At the PBEsol level, rhombohedral InGa$_{3}$Al$_{4}$P$_{8}$ (#160) shows a static ε$_{r}$ of 11.7. According to r²SCAN, rhombohedral ordered Cs$_{0.5}$K$_{0.5}$H (#160) (in the unit cell of CsRbH$_{2}$) has a static ε$_{r}$ of 9.1. According to SG4, trigonal CsNaPH (#156) (pressure: 1 GPa) has a static ε$_{r}$ of 9.9. According to r²SCAN, AgCd2GaSeS3 (Cm) has a static ε$_{r}$ of 9.5. According to r²SCAN, tetragonal AgAlSiS$_{4}$ (#82) (ε$_{biax}$ = +1% in the (001) plane, all other strains zero) has a static ε$_{r}$ of 7.4. At the PBEsol level, tetragonal SrCu$_{2}$O$_{2}$ (#141) (+1% [001] uniaxial strain) shows a static ε$_{r}$ of 14.3. According to PBEsol, rhombohedral Cs$_{4}$BeAs$_{2}$ (#166) (in the unit cell of Cs$_{4}$BeP$_{2}$) has a static ε$_{r}$ of 8.8. At the r2SCAN+D3(BJ)-ATM level, KAsF4 (C2) (+1.5% biaxial strain in the (001) plane, other dimensions held) shows a static ε$_{r}$ of 6.1.